First-principles data

1. SrNaSb in P6_3/mmc: HSE computed band-gap energy 0.26 eV
2. CuZn7O8 in P4/mmm, biaxially strained by +2% in the (110) plane, cell otherwise fixed: HSE (remark: doubtful) computed band-gap energy 0.97 eV
3. Pb2TlKBr6 in R3: HSE computed band-gap energy 3.18 eV
4. FeRuP4 in P2/m, -1% (001) biaxial strain: r²SCAN+rVV10 computed band-gap energy 0.44 eV
5. ordered Ge0.9Si0.1 in I-4: M06-2X computed band-gap energy 2.83 eV
6. ScNaS2 in R-3m, uniaxial [11-20] strain of +3%, laterally clamped: HSE computed band-gap energy 2.72 eV
7. HgPbSTe in I-4m2: GGA-PBEsol computed band-gap energy 0.00 eV
8. AlScMgTe4 in I-4, under uniaxial strain of +0.5% in the [110] direction: TASK computed band-gap energy 2.34 eV